Within transition-state theory on ωB97M-V//r2SCAN+rVV10, H2 adsorbed on a-HfO2 (6.7 OH/nm²) after dissociative adsorption of MoOCl4 into MoOCl3* and Cl* (1.19 nm² surface unit cell, gas-phase pressure of 10 Pa) (remark: not checked against measurements; one patch of a glass that a learned potential made; the precursor's own reaction is doubtful; the reference surface relaxed to a lower form) is found to have a log10(equilibrium coverage) of the molecularly adsorbed species at 250 °C, as a fraction of sites and with reactions neglected of -6.6.
The recoil ejection of Cl from the surface of initially clean W(110) with 4.7 Cl atoms added per nm² (individual trajectory of chlorine recoiling perpendicularly outward from the very top of the slab, initial kinetic energy 4.457 eV, 3 Cl–W bonds to the surface, 0 K, 0.85 nm² cell) was studied in r2SCAN molecular dynamics, where its magnetization integrated over the atomic spheres of the Cl at 10.52 fs equals 0.00 Bohr magnetons, its magnetization integrated over the atomic spheres of the Cl at 23.13 fs equals 0.00 Bohr magnetons, its magnetization integrated over the atomic spheres of the Cl at 38.07 fs equals 0.00 Bohr magnetons, its magnetization integrated over the atomic spheres of the Cl at 52.86 fs equals 0.00 Bohr magnetons, its magnetization integrated over the atomic spheres of the Cl at 73.99 fs equals 0.00 Bohr magnetons and its magnetization integrated over the atomic spheres of the Cl at 98.76 fs equals 0.00 Bohr magnetons.